Simulation summary

In$_4$SbAs$_3$ (P-43m) | GGA-PBE | energy of mixing from InAs and InSb in the F-43m structure: 17.09 meV/atom
In$_2$SbAs (P-4m2) | HSEsol (remark: doubtful: it includes the strain energy of another functional's geometry) | energy of mixing from InAs and InSb in the F-43m structure: 23.72 meV/atom